Task: estimate the r²SCAN result for monoclinic HfZr2Pd4P4 [Pm].
Answer: 5d-projected local density of states at the Fermi level per eV per hafnium atom 0.11, 4d-projected local density of states at the Fermi level per eV per zirconium atom 0.21, 4d-projected local density of states at the Fermi level per eV per palladium atom 0.069 and 3p-projected local density of states at the Fermi level per eV per phosphorus atom 0.066

Task: estimate the r²SCAN result for tetragonal HfZr2In [P4/mmm].
Answer: 5d-projected local density of states at the Fermi level per eV per hafnium atom 0.79, 4d-projected local density of states at the Fermi level per eV per zirconium atom 0.84, 5s-projected local density of states at the Fermi level per eV per indium atom 0.014 and 5p-projected local density of states at the Fermi level per eV per indium atom 0.20

Q: What does r²SCAN give for Nb2VAlB8 [P6/mmm]?
A: The 4d-projected local density of states at the Fermi level per eV per niobium atom is 0.65, the 3d-projected local density of states at the Fermi level per eV per vanadium atom is 1.28, the 3p-projected local density of states at the Fermi level per eV per aluminum atom is 0.028 and the 2p-projected local density of states at the Fermi level per eV per boron atom is 0.083.

Q: What does r2SCAN+U give for YZn3Mn4O12 [Im-3]?
A: The 4d-projected local density of states at the Fermi level per eV per yttrium atom is 0.002, the 3d-projected local density of states at the Fermi level per eV per zinc atom is 0.004, the 3d-projected local density of states at the Fermi level per eV per manganese atom is 0.29 and the 2p-projected local density of states at the Fermi level per eV per oxygen atom is 0.061.

Q: What does r²SCAN give for orthorhombic Pt5CuZn6 [Cmmm]?
A: The 5d-projected local density of states at the Fermi level per eV per platinum atom is 0.17, the 3d-projected local density of states at the Fermi level per eV per copper atom is 0.090 and the 3d-projected local density of states at the Fermi level per eV per zinc atom is 0.008.

Q: What does r²SCAN give for Y2MgNi2 [P4/mbm]?
A: The 4d-projected local density of states at the Fermi level per eV per yttrium atom is 0.95 and the 3d-projected local density of states at the Fermi level per eV per nickel atom is 0.40.

Task: estimate the r²SCAN result for trigonal VFe3Si2 [P-3m1].
Answer: 3d-projected local density of states at the Fermi level per eV per vanadium atom 0.52, 3d-projected local density of states at the Fermi level per eV per iron atom 0.28 and 3p-projected local density of states at the Fermi level per eV per silicon atom 0.041

Q: What does r²SCAN give for monoclinic Zr4GeSb7 [Pm]?
A: The 4d-projected local density of states at the Fermi level per eV per zirconium atom is 0.37, the 4s-projected local density of states at the Fermi level per eV per germanium atom is 0.045, the 4p-projected local density of states at the Fermi level per eV per germanium atom is 0.11, the 5s-projected local density of states at the Fermi level per eV per antimony atom is 0.023 and the 5p-projected local density of states at the Fermi level per eV per antimony atom is 0.17.

Q: What does r2SCAN+rVV10 give for tetragonal Ca2BiAs2 [P4/mbm]?
A: The 3d-projected local density of states at the Fermi level per eV per calcium atom is 0.13, the 6s-projected local density of states at the Fermi level per eV per bismuth atom is 0.078, the 6p-projected local density of states at the Fermi level per eV per bismuth atom is 0.19, the 4s-projected local density of states at the Fermi level per eV per arsenic atom is 0.004 and the 4p-projected local density of states at the Fermi level per eV per arsenic atom is 0.44.

Task: estimate the r²SCAN result for cubic Cs4KCd3F12 [Im-3m].
Answer: 4d-projected local density of states at the Fermi level per eV per cadmium atom 0.44 and 2p-projected local density of states at the Fermi level per eV per fluorine atom 0.40

Q: What does r2SCAN+U give for tetragonal SrLaTi2O6 [I-42m]?
A: The 4d-projected local density of states at the Fermi level per eV per strontium atom is 0.016, the 5d-projected local density of states at the Fermi level per eV per lanthanum atom is 0.049, the 4f-projected local density of states at the Fermi level per eV per lanthanum atom is 0.072, the 3d-projected local density of states at the Fermi level per eV per titanium atom is 0.80 and the 2p-projected local density of states at the Fermi level per eV per oxygen atom is 0.032.

Q: What does r²SCAN give for tetragonal Ni4RhPt4 [I4/mmm]?
A: The 3d-projected local density of states at the Fermi level per eV per nickel atom is 1.11, the 4d-projected local density of states at the Fermi level per eV per rhodium atom is 1.06 and the 5d-projected local density of states at the Fermi level per eV per platinum atom is 0.58.